DFT results

## LuNbO4 (P2/c), interstitial Nb, in the growth that favours it most
r2SCAN with HSE06 band edges results
defect formation energy at the valence band maximum (q = +5): -11.27 eV
defect formation energy at the valence band maximum (q = +4): -9.45 eV
defect formation energy at the valence band maximum (q = +3): -6.94 eV
defect formation energy at the valence band maximum (q = +2): -3.79 eV
defect formation energy at the valence band maximum (q = +1): -0.60 eV
defect formation energy at the valence band maximum (q = 0): 3.23 eV

## tetragonal scheelite BiVO₄, vanadium self-interstitial, in the growth limit that most favours this defect
r2SCAN with HSE06 band edges results
defect formation energy at the valence band maximum (q = +1): -0.20 eV

## CaYAuGa (P4mm)
DFT (r2SCAN) results
Vzz at the Au nucleus: -3.38 ×10²¹ V/m²
quadrupole asymmetry parameter for gold: 0.00
magnitude of the Au quadrupole coupling constant: 44.7 MHz
highest zero-field quadrupole resonance frequency of the Au nuclei: 22.3 MHz

## Ni₈CuB₂ (C2/m)
r2SCAN + spin-orbit coupling results
magnetocrystalline anisotropy constant: 0.12 MJ/m³
E_MCA: 0.010 meV per magnetic atom
spin magnetization: 0.10 T

## Co2RhPt9 (P4/mmm)
DFT (r2SCAN) results
Co-3d N(EF) per eV per Co atom: 0.37
Rh-4d N(EF) per eV per Rh atom: 1.24
Pt-5d N(EF) per eV per Pt atom: 0.92

## CoPd₂Pt₈ (C2/m)
r2SCAN + spin-orbit coupling results
magnetocrystalline anisotropy constant: 1.10 MJ/m³
E_MCA: 1.1 meV per magnetic atom
magnetocrystalline anisotropy field μ₀H_A: 8.5 T
magnetic hardness parameter √(K/(μ₀M_s²)): 3.59
BH_max limit: 21 kJ/m³

## Y₃Ir₂Pd (Cmmm), Mössbauer hyperfine parameters of 193Ir
DFT (r2SCAN) results
QS(Ir): -1.04 mm/s
Vzz at the Ir nucleus: -6.64 ×10²¹ V/m²
quadrupole asymmetry parameter for iridium: 0.28

## Bi6GeSe10 (R-3m), electrons
HSE06 + spin-orbit coupling results
maximum S²σ/τ at room temperature: 1.5 ×10¹⁰ W/(m K² s)
maximum S²σ/τ at 600 K: 5.0 ×10¹⁰ W/(m K² s)

## Pd₅AuAl (P4/mmm)
DFT (r2SCAN) results
Vzz at the Au nucleus: 1.93 ×10²¹ V/m²
quadrupole asymmetry parameter for gold: 0.00
magnitude of the Au quadrupole coupling constant: 25.5 MHz
highest zero-field quadrupole resonance frequency of the Au nuclei: 12.7 MHz

## TiCo₂Au (P4/mmm)
r2SCAN + spin-orbit coupling results
orbital contribution to the Ti magnetic moment with spins oriented along the c axis: -0.037 μ_B
orbital contribution to the Co magnetic moment with spins oriented along the c axis: 0.045 μ_B
Ti orbital magnetic moment (spin quantization axis along a): -0.016 μ_B
Co orbital magnetic moment (spin quantization axis along a): 0.038 μ_B
Au orbital magnetic moment (spin quantization axis along a): -0.011 μ_B

## W₂IrB₂ (Immm)
DFT (r2SCAN) results
Vzz at the W nucleus: 1.88 ×10²¹ V/m²
quadrupole asymmetry parameter for tungsten: 0.99
Vzz at the Ir nucleus: 3.14 ×10²¹ V/m²
quadrupole asymmetry parameter for iridium: 0.53
magnitude of the Ir quadrupole coupling constant: 62.0 MHz
highest zero-field quadrupole resonance frequency of the Ir nuclei: 32.4 MHz

## PtF₄ (Fdd2)
DFT (r2SCAN) results
per-axis rms displacement of Pt atoms from equilibrium at 298 K: 0.085 Å
per-axis rms displacement of F atoms from equilibrium at 298 K: 0.123 Å